## tetragonal Fe3B (I-4)
r²SCAN results
r2SCAN saturation magnetization μ_0M_s: 2.15 T